Simulation summary

compound; space group; system; functional; remark; result; measured
Cs2TlBr3; Immm; -; PBEsol; -; calculated E_gap 3.54 eV; -
AgI3; R-3m; at 6 GPa; HSE06; -; V/N 32.8 Å³/atom; -
V2MoTe6; C2/m; +1.5% uniaxial strain along [100]; r2SCAN+D3(BJ); -; "length of lattice vector a 17.43 angstrom; unit cell dimension b 3.548 angstrom; lattice constant c 7.962 angstrom; mass density 7.046 g cm⁻³; mean NN distance 2.623 angstrom; minimum first-shell distance around Te 2.542 angstrom"; -
Pb3O4; P21/c; -; LDA; -; bulk elastic modulus 31 GPa; -
Mg4ZrAg5; P4/mmm; -0.5% biaxial strain parallel to (110); PBEsol; -; V/N 17.8 Å³/atom; -
LaIrSbO6; P312; -; MS-B86bl; -; "589 nm reflectivity 17.05 %; n at 589 nm 2.397; extinction coefficient k at 589 nm 0.141; n at 193 nm 2.484; extinction coefficient k at 193 nm 1.394"; -
BaSrAu2S2F2; P4mm; -; SCAN; doubtful: it includes the strain energy of another functional's geometry; enthalpy of formation -2.09 eV/atom; -
C16H10HgN4O2; P-1; -; HSE12s; -; "calculated direct gap E_g,dir 2.646 eV; directionally averaged hole effective mass (harmonic mean) 1.330 m₀"; -
Sc4SeS2; R-3m; -; PBEsol; -; V/N 19.1 Å³/atom; -
Ru7Pt; Fmm2; -; GFN1-xTB (tight binding); without LO-TO splitting; maximum zone-center phonon frequency (no LO-TO splitting) 186 cm^-1; -
BaSr2GaO4F; I4/mcm; -; HSE06+BSE; -; "binding energy E_b of the lowest-energy direct exciton 0.710 eV; excitation energy of the lowest-lying bright excitonic state 5.139 eV; index of refraction at 589 nm (excitons included) 1.905"; -
Pb4SSe3; C2/m; -; r2SCAN; -; "length of lattice vector a 14.37 angstrom; unit cell dimension b 4.333 angstrom; lattice constant c 7.503 angstrom; mass density 7.923 g cm⁻³; mean NN distance 3.038 angstrom; angle β between the conventional lattice vectors a and c 100.0 °"; -
AuF2; Cmce; -; optB88-vdW; doubtful: a missing or small moment may come from starting with too little spin, or none; DOS near E_F (about ±0.2 eV) 0.572 states/eV per atom; -
Mo4S6TeSe; Pm; -; r2SCAN+D3(BJ); -; directionally averaged hole effective mass (harmonic mean) 0.870 m₀; -
Rb2Ge3Te5; C2/m; -; PET-MAD-S 1.6 (machine-learned potential); -; bulk elastic modulus 18 GPa; -
Pt2Cu3Au3; P2/m; P2/m chemical order, 67% hetero-pairs; LDA; -; DOS near E_F (about ±0.2 eV) 0.350 states/eV per atom; -
C5H10N2NiO8; P-1; -; r2SCAN+rVV10; -; softest optical mode frequency at q = 0 (negative if unstable) 37.72 cm^-1; -
Ca5Pt4; C2/m; +2.25% biaxial strain parallel to (001); PBEsol; -; calculated E_gap 0.00 eV; -
K2ZrTaN6; I4/mmm; -; HSEsol; -; DOS near E_F (about ±0.4 eV) 0.817 states/eV per atom; -
NbNi; P4/mmm; -; LAK; -; V/N 14.7 Å³/atom; -
B2 NiTi; Pm-3m; -; r2SCAN; -; bulk elastic modulus 174 GPa; bulk modulus = 140 GPa (B2)
Ag2ZrWO6; R3; -; r2SCAN; doubtful; directionally averaged hole effective mass (harmonic mean) 2.951 m₀; -
VO2; C2/m; fixed MnO2 cell; HISS; -; highest spin magnetic moment among all atomic sites 0.867 μB; -
InAl7P2As6; Pm; -; LAK; -; directionally averaged hole effective mass (harmonic mean) 0.307 m₀; -